DFT results

* SrV$_2$MoO$_8$ (C2/m), (010) plane strained biaxially by -2.25%: DFT (PBEsol) net magnetic moment 0.13 μB/atom
* Pd2AuSn (Pmmm): DFT (PBEsol) (remark: doubtful: two programs disagree under PBEsol) refractive index at 193 nm 1.564